First-principles data

ML WSe2–a-TiO2 interface by r2SCAN meta-GGA (remark: a learned potential made the glass; this method failed its lab check) => insulator density 3.211 g cm⁻³, insulator ε_∞ 4.547
amorphous Al0.9La0.1O1.5 on Ge7Sn by r2SCAN meta-GGA (remark: a learned potential made the glass; this method failed its lab check) => insulator density 3.393 g cm⁻³, insulator ε_∞ 2.827
Si–a-Al0.7Y0.3O1.5 interface by r2SCAN meta-GGA (remark: a learned potential made the glass; this method failed its lab check) => insulator density 3.710 g cm⁻³, insulator ε_∞ 3.046
3C-SiC–a-AlO1.29N0.14 interface by r2SCAN meta-GGA (remark: a learned potential made the glass; this method failed its lab check) => insulator density 3.122 g cm⁻³, insulator ε_∞ 2.936
InGaSb2–a-Ti0.7Hf0.3O1.45N0.36 interface by r2SCAN meta-GGA (remark: a learned potential made the glass; this method failed its lab check) => insulator density 5.297 g cm⁻³, insulator ε_∞ 5.361
GaP–a-Al0.8Ca0.2O1.4 interface by r2SCAN meta-GGA (remark: a learned potential made the glass; this method failed its lab check) => insulator density 2.839 g cm⁻³, insulator ε_∞ 2.676
GaN–a-Al0.9Lu0.1O1.5 interface by r2SCAN meta-GGA (remark: a learned potential made the glass) => insulator density 3.848 g cm⁻³, insulator ε_∞ 2.828
GaAs–a-AlO1.09N0.27 interface by r2SCAN meta-GGA (remark: a learned potential made the glass; this method failed its lab check) => insulator density 2.942 g cm⁻³, insulator ε_∞ 2.980
Si–a-Ti0.9Al0.1O1.95 interface by r2SCAN meta-GGA (remark: a learned potential made the glass; this method failed its lab check) => insulator density 3.153 g cm⁻³, insulator ε_∞ 4.280
amorphous Al0.7Ta0.3O1.8 on 4H-SiC by r2SCAN meta-GGA (remark: a learned potential made the glass) => insulator density 4.653 g cm⁻³, insulator ε_∞ 3.093
GaN–a-Sr0.9Mg0.1O interface by r2SCAN meta-GGA (remark: a learned potential made the glass) => insulator density 4.232 g cm⁻³, insulator ε_∞ 3.309
GaN–a-Al0.6Ca0.4O1.3 interface by r2SCAN meta-GGA (remark: a learned potential made the glass) => insulator density 2.822 g cm⁻³, insulator ε_∞ 2.763
ML MoTe2–a-Ba0.9Ta0.1O1.15 interface by r2SCAN meta-GGA (remark: a learned potential made the glass; this method failed its lab check) => insulator density 5.373 g cm⁻³, insulator ε_∞ 3.541
amorphous Al0.9Ba0.1O1.05N0.26 on GaN by r2SCAN meta-GGA (remark: a learned potential made the glass) => insulator density 3.263 g cm⁻³, insulator ε_∞ 3.023
GaN–a-Al0.5Ca0.5O0.76N0.33 interface by r2SCAN meta-GGA (remark: a learned potential made the glass) => insulator density 2.914 g cm⁻³, insulator ε_∞ 3.433
amorphous Al0.9Sr0.1O1.45 on Si by r2SCAN meta-GGA (remark: a learned potential made the glass; this method failed its lab check) => insulator density 3.064 g cm⁻³, insulator ε_∞ 2.660
amorphous Al2O3 on Ga2AsSb by r2SCAN meta-GGA (remark: a learned potential made the glass; this method failed its lab check) => insulator density 3.015 g cm⁻³, insulator ε_∞ 2.713
GaN–a-Al0.8Ge0.2O1.6 interface by r2SCAN meta-GGA (remark: a learned potential made the glass) => insulator density 3.375 g cm⁻³, insulator ε_∞ 2.780
amorphous Al0.7Ta0.3O1.8 on Si3Ge by r2SCAN meta-GGA (remark: a learned potential made the glass; this method failed its lab check) => insulator density 4.653 g cm⁻³, insulator ε_∞ 3.093
amorphous GaNbO4 on GaN by r2SCAN meta-GGA (remark: a learned potential made the glass) => insulator density 4.200 g cm⁻³, insulator ε_∞ 3.616
ML WS2–a-Sc0.9Sn0.1O1.55 interface by r2SCAN meta-GGA (remark: a learned potential made the glass; this method failed its lab check) => insulator density 4.028 g cm⁻³, insulator ε_∞ 4.208
ML MoS2–a-Sc0.9Al0.1O1.5 interface by r2SCAN meta-GGA (remark: a learned potential made the glass; this method failed its lab check) => insulator density 3.614 g cm⁻³, insulator ε_∞ 4.056
amorphous Nb0.9Zr0.1O2.45 on monolayer WSe2 by r2SCAN meta-GGA (remark: a learned potential made the glass; this method failed its lab check) => insulator density 4.006 g cm⁻³, insulator ε_∞ 4.202